First-principles data

| Formula | Symmetry | System | Theory | Remark | Result |
|---|---|---|---|---|---|
| zinc-blende GaP | F-43m | Cr on Ga's site, charge 0, spin 3/2, about C3v symmetry, nucleus: P with 4 Ga at 2.35 to 2.36 Å, 5.9 Å from the atom with the most spin, mean of 3 alike | DD-PBE0 on HSE06 geometries | - | net unpaired spin inside the atomic Voronoi polyhedron 0.004 electrons |
| wurtzite aluminum nitride | P6_3mc, No. 186 | Fe dopant on an Al site, charge +1, spin 2, about C3v symmetry, nucleus: Fe with 4 N at 1.89 to 1.91 Å, part of the defect and with the most spin | r²SCAN on HSE06 geometries | - | net unpaired spin inside the atomic Voronoi polyhedron 3.442 electrons |
| o-hafnium oxide | Pca2_1, No. 29 | F dopant on an O site neighboring a Zr dopant on a Hf site, charge 0, spin 1/2, on the O site with 3 Hf at a mean 2.10 Å, about C1 symmetry, nucleus: Hf with 7 O at 2.05 to 2.23 Å, 3.38 Å from the atom with the most spin | HSE06 hybrid DFT | the electron may be partly the host's own | net unpaired spin inside the atomic Voronoi polyhedron 0.018 electrons; integrated s spin density inside the atomic PAW sphere 0.001 electrons; d contribution to the site's PAW-sphere spin magnetisation 0.017 electrons |
| 4H-silicon carbide | P6_3mc, No. 186 | Si on the C site neighboring a vanadium dopant on a Si site, 4H polytype, charge 0, spin 1/2, on the quasi-cubic site of C and the quasi-cubic site of Si, about C1 symmetry, nucleus: Si with 3 C at 1.88 to 1.89 Å and 1 Si at 2.19 Å, 3.77 Å from the atom with the most spin | DD-PBE0 on HSE06 geometries | - | net unpaired spin inside the atomic Voronoi polyhedron 0.009 electrons |